First-principles data

Within r2SCAN + Landauer transport, Zn substituting for Ti at the (131) twin boundary in C54 TiSi2 (2.74 solute atoms per nm², with a the shortest axis and c the longest) (remark: this method missed its lab check on pure metals' clean boundaries; may not be converged) is found to have a specific resistance added to the clean boundary's of 0.44 fΩ m², a specific resistance of 2.38 fΩ m², a mean electron reflection probability of 59.8 % and a Landauer conductance per area of 0.2509 ×10¹⁵ S/m².
Within RPBE, F substituting for Cu at the Σ5 (310)[001] symmetric tilt grain boundary in fcc Cu (one F atom per 0.20 nm² of boundary, pulled along its normal at 0 K with the lateral lattice held, 40-site bicrystal 3.6 Å across at its narrowest with boundaries 12 Å apart) (remark: not checked against measurements; the boundary with F gave way in part first, so it may depend much on the loading steps) is found to have a change in the ideal tensile strength from the clean boundary's of -35.8 %.
A surface Ru atom (bonded to O and 9 Ru, and to Zn of the adsorbate; 1.2 Å below the adsorbate-free surface's top heavy atom) beside intact adsorbed ZnMe2 on Ru(0001)-(2×2) with 0.25 ML of O in hcp sites (coverage = 0.99/nm2) was studied in r2SCAN ΔSCF on r2SCAN+rVV10 geometries (remark: its lab check passed, but had no case like this; at best metastable, as a reacted form is lower), where its core-level Ru 3d5/2 binding energy (from the Fermi level, calibrated to one measured line) equals 279.97 eV, its core-level Ru 3d5/2 binding-energy shift (relative to the substrate's own line) equals -0.02 eV, its initial-state part of the Ru 3d5/2 shift (relative to the substrate's own line) equals 0.04 eV and its final-state (screening) part of the Ru 3d5/2 shift (relative to the substrate's own line) equals -0.06 eV.
A substitutional Li impurity at the Ga site in β-Ga2O3 (charge -2, at a 6-fold site of Ga, Cs symmetry, atom: the defect's Li, with 6 O as neighbours) was studied in r²SCAN, where its single-atom (Einstein) wavenumber (stiffest axis, with all other atoms held) equals 432 cm-1, its single-atom (Einstein) wavenumber (middle axis, with all other atoms held) equals 401 cm-1 and its single-atom (Einstein) wavenumber (softest axis, with all other atoms held) equals 334 cm-1.
Within r2SCAN+rVV10, initially unpassivated silicon (111), 2×2 adatom model with rest atoms, after adsorbing 1.3 bromine atoms per nm² (1.53 nm² slab cell) (remark: from a provisional projection) is found to have a mean Br-Si ICOHP (added Br bonded to 1 Si) of -5.96 eV and a mean Br-Si bond order ICOBI (added Br bonded to 1 Si) of 0.88.
Within DD-PBE0, substitutional Ti replacing Hf at the monoclinic HfO2 (110) twin boundary (charge state q = 0, one solute per 1.15 nm² of boundary) (remark: not checked against measurements; the cut leaves faces that lie above the crystal's plain ones) is found to have a Rice-Wang change in the work of separation per solute atom (negative if embrittling) (solute left where the cleavage finds it) of -0.34 eV.
Within HSE06+D3(BJ)//r2SCAN+rVV10, one In atom adsorbed on clean p(2×2)-reconstructed Ge(100) with asymmetric dimers (no chemical reaction with the support) (remark: the same calculation in r2SCAN+rVV10 missed its lab check) is found to have a binding energy against the free atom (positive if bound) of 2.43 eV.
Within rev-vdW-DF2, an ordered monolayer of the amine C12H27N (R-NH2 → RNH2*, R = dodecyl) on clean NiAl(110) surface (grafting density 3.46 molecules/nm², 2 per simulation cell) (remark: not checked against measurements) is found to have a reaction energy per molecule (from the uncoated surface and the gas, negative if favourable) of -1.75 eV, a reaction energy per area (from the uncoated surface and the gas, negative if favourable) of -6.0 eV/nm² and a work function of the uncoated surface of 4.92 eV.
the sublimation Zn2(C7H21N2SSi2)2(Me)2(s) → Zn2(C7H21N2SSi2)2(Me)2(g) (C7H21N2SSi2 has SMILES C[S+]([N-][Si](C)(C)C)[N-][Si](C)(C)C) (molecular crystal, space group P21/c, Z = 4 in the primitive cell) was studied in rev-vdW-DF2 (remark: this method missed its lab check on differences between like compounds; this functional's sublimation energies depend on the pseudopotentials), where its static sublimation energy (no vibrations) equals 138.6 kJ/mol, its sublimation enthalpy at 298 K (estimated as the static energy minus 2RT) equals 133.7 kJ/mol, its energy to separate the crystal into unrelaxed molecules equals 145.4 kJ/mol and its energy change of a free molecule on relaxing from its shape in the crystal equals -6.8 kJ/mol.
the reaction Cu(cod)* → Cu* + cod* on Al/Cu-terminated η2-CuAl(001) (axes b < c < a) (cod: 1,5-cyclooctadiene) was studied in r2SCAN+rVV10//rev-vdW-DF2 (remark: this method puts whole depositions too far uphill), where its reaction energy (each species adsorbed separately) equals 0.62 eV.
a bilayer of GaSe-type Ga2SSe (Se-Ga-Ga-S from the bottom) on GaSe sliding from AbbA BaaB to AbbA CbbC stacking (bottom-up stacking notation, uppercase anions, strained into a commensurate 1×1 cell) was studied in optB86b-vdW (remark: not checked against measurements), where its lattice constant equals 3.727 Å, its change in the electrostatic potential step (vacuum above minus below) equals 0.7 mV and its switchable 2D polarization (half the magnitude of the change in the vertical dipole per area) equals 0.003 pC/m.
The band of the bend of NH bonded to two Si (one mode per cell) at the reacting site after the step N-H* + SiPh(OMe)3 → N-SiPh(OMe)2* + MeOH on (0001) surface of β-Si3N4 bearing 6.0 NH2 and 6.0 NH per square nanometer (1.5 nm² per periodic cell) was studied in rev-vdW-DF2 (remark: such values missed their lab check in r2SCAN+rVV10; the product may have lower forms), where its harmonic wavenumber equals 1208 cm-1.
Within B3LYP-D4/C-PCM, the aqueous cleavage of the Hf-O bond of Hf(OH)3-OAl(OH)2(H2O) (a cluster model of doped or mixed HfO2) by water (3 further explicit waters, in pure water, hydrolysis) (remark: this method missed its lab check; the metal has fewer neighbors than in many solids, so may react far more easily than its film; the metal may hold too few waters; ωB97M-V's barriers on metals are below measured ones; forms with a further bridge, which can be much lower, were left out) is found to have a Gibbs energy rise at 25 °C (between the two points that set ωB97M-V's barrier) of 59.6 kJ/mol.
A Mo interstitial defect in hexagonal GaN (charge +3, spin 3/2, about Cs symmetry, nucleus: N with 4 Ga at 2.02 to 2.07 Å and 1 Mo at 2.19 Å, 2.19 Å from the atom with the most spin, mean of 2 alike) was studied in DD-PBE0 on HSE06 geometries, where its isotropic ¹⁴N hyperfine coupling a equals 1.61 MHz, its axial ¹⁴N hyperfine coupling b (A∥ = a + 2b) equals -0.90 MHz, its quadrupole coupling eQVzz/h of ¹⁴N equals -0.42 MHz and its net spin on the atom (in its Voronoi cell) equals 0.109 electrons.
a lone Pt ad-atom directly on RuO2(110), with no layer in between was studied in transition-state theory on r2SCAN+rVV10 with rev-vdW-DF2's prefactor (remark: this method missed its lab check on barriers; the slab's magnetism may be an artefact), where its rate per path of hopping in the second easiest direction (25 °C) equals 0.00019 s⁻¹, its rate per path of hopping in the second easiest direction (100 °C) equals 0.33 s⁻¹, its rate per path of hopping in the second easiest direction (250 °C) equals 1600 s⁻¹ and its rate per path of hopping in the second easiest direction (400 °C) equals 180000 s⁻¹.
Within HSE06 on r2SCAN geometries, an In atom (bonded to 4 O; to 5 O without the defect; 2.52 Å from the defect) at an O vacancy holding two H (charge +2; as one H on metal and a hydroxyl; the missing O was bonded to 2 In and 2 Zn; nearest metals Zn at 1.9 Å, Zn at 1.9 Å, In at 2.6 Å, In at 2.9 Å and Zn at 3.3 Å) in amorphous InZnO_x (In/Zn = 1/5) (remark: such values missed their lab check, which had only other elements; a learned potential made the glass; the sign means little, as η is near 1) is found to have a quadrupole coupling C_Q of ¹¹⁵In of -275 MHz.